Calculated properties

We ran LAK on r2SCAN geometries on a Ga atom (bonded to 5 O at 1.85 to 2.09 Å) in amorphous In-Ga oxide (In:Ga = 1:1) (defect-free, quenched sample 6) (remark: such values missed their lab check; a learned potential made the glass) and found that its NQCC C_Q for Ga-71 is -16.8 MHz.
We ran HSE06 on r2SCAN geometries on a Ga atom (neighbours O at 1.81, 1.86, 1.94 and 2.18 Å; H at 1.68 Å; nearest metal Ga at 2.95 Å; 1.68 Å from the defect) at an O vacancy holding two H (charge +2; as one H on metal and a hydroxyl; the missing O was bonded to 3 Ga; nearest metals Ga at 1.9 Å, Ga at 2.0 Å, Ga at 2.1 Å, Zn at 3.0 Å and Ga at 3.1 Å) in non-crystalline Ga-Zn oxide of metal composition Ga:Zn = 5:1 (remark: such values missed their lab check; a learned potential made the glass) and found that its NQCC C_Q for Ga-71 is -27.3 MHz and its asymmetry parameter η of the electric field gradient tensor is 0.23.
We ran HSE06 on r2SCAN geometries on a Ga atom (neighbours O at 1.80, 1.86, 1.86 and 1.98 Å; nearest metal Ga at 2.99 Å; 2.76 Å from the defect) at an O vacancy (charge +2; the missing O was bonded to 2 Ga and 1 Zn; nearest metals Zn at 1.9 Å, Ga at 2.5 Å, Ga at 2.8 Å, Ga at 2.8 Å and Ga at 3.2 Å) in non-crystalline Ga-Zn oxide of metal composition Ga:Zn = 2:1 (remark: such values missed their lab check; a learned potential made the glass) and found that its NQCC C_Q for Ga-71 is 23.3 MHz and its asymmetry parameter η of the electric field gradient tensor is 0.76.
We ran r2SCAN with semicore states on a Ga atom (bonded to 4 O at 1.81 to 1.86 Å) in amorphous Ga2O3 (defect-free, quenched sample 7) (remark: such values missed their lab check; a learned potential made the glass) and found that its NQCC C_Q for Ga-71 is 17.9 MHz.
When a Ga atom (bonded to 4 O at 1.82 to 1.88 Å) (the 2nd highest in coupling of 3 such) in amorphous indium gallium zinc oxide with an atomic ratio of In:Ga:Zn = 1:4:1 (defect-free, melt-quenched sample 4) is calculated with LAK on r2SCAN geometries (remark: such values missed their lab check; a learned potential made the glass), the NQCC C_Q for Ga-71 is 16.3 MHz.
We ran LAK on r2SCAN geometries on a Ga atom (bonded to 5 O; to 4 O without the defect; 3.92 Å from the defect) at interstitial H (charge -1; as a hydroxyl; nearest metals Ga at 2.5 Å, Zn at 2.6 Å, Zn at 2.7 Å, Ga at 2.7 Å and Ga at 3.6 Å) in non-crystalline Ga-Zn oxide of metal composition Ga:Zn = 1:1 (remark: such values missed their lab check; a learned potential made the glass; metals trap two of the electrons; includes a lasting rearrangement of the glass) and found that its NQCC C_Q for Ga-71 is 12.8 MHz.
When a Ga atom (bonded to 4 O; 3.88 Å from the defect) at interstitial H (charge -1; as H on metal; nearest metals Ga at 1.5 Å, Ga at 2.7 Å, Ga at 2.9 Å, In at 3.2 Å and Ga at 3.3 Å) in non-crystalline In-Ga oxide of metal composition In:Ga = 1:5 is calculated with HSE06 on r2SCAN geometries (remark: such values missed their lab check; a learned potential made the glass; usually not the lowest form at this charge; includes a lasting rearrangement of the glass), the NQCC C_Q for Ga-71 is 18.3 MHz.
We ran LAK on r2SCAN geometries on a Ga atom (bonded to 4 O; 3.24 Å from the defect) at interstitial H (charge +1; as a hydroxyl; nearest metals In at 2.7 Å, In at 2.8 Å, Zn at 2.8 Å, Zn at 2.8 Å and Ga at 3.1 Å) in amorphous indium gallium zinc oxide with an atomic ratio of In:Ga:Zn = 2:1:3 (remark: such values missed their lab check; a learned potential made the glass; includes a lasting rearrangement of the glass) and found that its NQCC C_Q for Ga-71 is -16.2 MHz.
When a Ga atom (bonded to 5 O; 3.65 Å from the defect) at an O vacancy with one H 2.5 Å away (charge -1; as H on metal; the missing O was bonded to 2 In and 2 Zn; the metals nearest to the vacant site are In at 1.7 Å, Zn at 1.8 Å, In at 2.1 Å, Zn at 2.3 Å and Ga at 3.4 Å) in amorphous InGaZnO4 of low density (5.24 g/cm³) is calculated with HSE06 on r2SCAN geometries (remark: such values missed their lab check; a learned potential made the glass; it may ionize in a larger cell; metals trap two of the electrons, and in HSE06 such forms are almost never as stable as charge +1), the NQCC C_Q for Ga-71 is 21.0 MHz.
We ran r2SCAN with semicore states on a Ga atom (bonded to 4 O at 1.83 to 1.93 Å) in amorphous indium gallium zinc oxide with an atomic ratio of In:Ga:Zn = 2:3:1 (defect-free, melt-quenched sample 3) (remark: such values missed their lab check; a learned potential made the glass; the sign means little, as η is near 1) and found that its NQCC C_Q for Ga-71 is -18.8 MHz.
We ran r²SCAN on a Ga atom (bonded to 4 O; 3.59 Å from the defect) at an O vacancy holding two H (charge +2; as one H on metal and a hydroxyl; the missing O was bonded to 1 In and 2 Ga; nearest metals Ga at 1.9 Å, In at 2.2 Å, Ga at 2.5 Å, Ga at 2.8 Å and Ga at 3.6 Å) in non-crystalline In-Ga oxide of metal composition In:Ga = 1:2 (remark: such values missed their lab check; a learned potential made the glass; the sign means little, as η is near 1) and found that its NQCC C_Q for Ga-71 is -15.6 MHz and its asymmetry parameter η of the electric field gradient tensor is 0.94.
We ran HSE06 on r2SCAN geometries on a Ga atom (bonded to 4 O; 3.30 Å from the defect) at an O vacancy (charge 0; the missing O was bonded to 1 Ga and 3 Zn; nearest metals Zn at 1.7 Å, Zn at 1.8 Å, Zn at 1.9 Å, Ga at 3.0 Å and Zn at 3.2 Å) in non-crystalline Ga-Zn oxide of metal composition Ga:Zn = 1:2 (remark: such values missed their lab check; a learned potential made the glass; includes a lasting rearrangement of the glass) and found that its NQCC C_Q for Ga-71 is -10.2 MHz.
We ran LAK on r2SCAN geometries on a Ga atom (bonded to 4 O; 3.86 Å from the defect) at an O vacancy holding one H (charge -1; as H on metal; the missing O was bonded to 1 In, 1 Ga and 1 Zn; nearest metals Zn at 1.9 Å, Ga at 1.9 Å, In at 2.2 Å, Ga at 3.2 Å and In at 3.7 Å) in amorphous indium gallium zinc oxide with an atomic ratio of In:Ga:Zn = 3:2:1 (remark: such values missed their lab check; a learned potential made the glass; metals trap two of the electrons, and in HSE06 such forms are almost never as stable as charge +1; the sign means little, as η is near 1) and found that its NQCC C_Q for Ga-71 is -12.3 MHz.
We ran r²SCAN on a Ga atom (bonded to 5 O; 3.06 Å from the defect) at interstitial H (charge -1; as H on metal; nearest metals Ga at 1.6 Å, Zn at 1.8 Å, Ga at 3.1 Å, In at 3.2 Å and Ga at 3.3 Å) in amorphous indium gallium zinc oxide with an atomic ratio of In:Ga:Zn = 1:3:2 (remark: such values missed their lab check; a learned potential made the glass; usually not the lowest form at this charge) and found that its NQCC C_Q for Ga-71 is -29.8 MHz and its asymmetry parameter η of the electric field gradient tensor is 0.81.
When a Ga atom (bonded to 4 O; 2.56 Å from the defect) at interstitial H (charge +1; as a hydroxyl; nearest metals Zn at 2.3 Å, Ga at 2.5 Å, Ga at 2.6 Å, Zn at 2.7 Å and Ga at 3.1 Å) in amorphous indium gallium zinc oxide with an atomic ratio of In:Ga:Zn = 1:3:6 is calculated with LAK on r2SCAN geometries (remark: such values missed their lab check; a learned potential made the glass), the NQCC C_Q for Ga-71 is -9.4 MHz.
When a Ga atom (bonded to 5 O at 1.86 to 2.35 Å) in non-crystalline In-Ga oxide of metal composition In:Ga = 2:1 (defect-free, melt-quenched sample 7) is calculated with LAK on r2SCAN geometries (remark: such values missed their lab check; a learned potential made the glass), the NQCC C_Q for Ga-71 is 19.8 MHz.